Calculated properties

| crystal | symmetry | method | E_form [eV atom⁻¹] | measured |
|---|---|---|---|---|
| cubic Ca6Ga2NF | Fm-3m, no. 225 | DFT-r2SCAN | -1.14 | - |
| tetragonal BaSr2CaZn | P4/mmm, no. 123 | DFT-r2SCAN | -0.04 | - |
| rhombohedral ZnMnTe2 | R3m, no. 160 | r2SCAN+rVV10 | -0.53 | - |
| tetragonal TiNi6Cu | P4/mmm, no. 123 | DFT-r2SCAN | -0.19 | - |
| Bi2Se3 | C2/m | r2SCAN+rVV10 | -0.38 | Bi2Se3 (R-3m): formation enthalpy = -33.5 kcal/mol (298 K, high-temperature calorimetry) |
| Ti6BTe2 | P-62m | DFT-r2SCAN | -0.56 | - |
| orthorhombic Ta5Nb2Mn | Pbam, no. 55 | DFT-r2SCAN | 0.03 | - |
| tetragonal CrNi3Rh12 | P4/mmm, no. 123 | DFT-r2SCAN | -0.03 | - |
| orthorhombic ordered SnTe0.5Se0.5 | Pmc2_1, no. 26 | r2SCAN+rVV10 | -0.36 | - |
| monoclinic AgTiF5 | C2/c, no. 15 | DFT-r2SCAN | -2.96 | - |
| triclinic FeCo7Ni2 | P-1, no. 2 | DFT-r2SCAN | 0.00 | - |
| tetragonal Sc4ZrAg3 | P4/mmm, no. 123 | DFT-r2SCAN | -0.18 | - |
| Hf2Ni3P3 | Pnma | DFT-r2SCAN | -1.06 | - |
| Sc2MnRu3 | P63/mmc | DFT-r2SCAN | -0.40 | - |
| hexagonal VWIr6 | P-6m2, no. 187 | DFT-r2SCAN | -0.47 | - |
| monoclinic Bi2NiInO6 | Pc, no. 7 | r2SCAN+U | -1.36 | - |